DFT results

* bare (110) face of RuAl, surface Al atom (bonded to 6 Ru and Al, and to N and Si of the adsorbate; 0.2 Å above the adsorbate-free surface's top heavy atom) beside reacted SiH3(NEt2) (split into C4H11NSi (on Al and Ru) and 2 × H (on Ru)), adsorption density 1.00 nm⁻²: r²SCAN+rVV10 (remark: other products may be lower) shortest Al-Ru bond distance 2.57 Å, maximum bond distance r$_{max}$(Al–Ru) 2.69 Å, bond length d(Al-Al) 2.97 Å, interatomic distance of the Al-N bond (substrate to adsorbate) 2.15 Å, interatomic distance of the Al-Si bond (substrate to adsorbate) 2.60 Å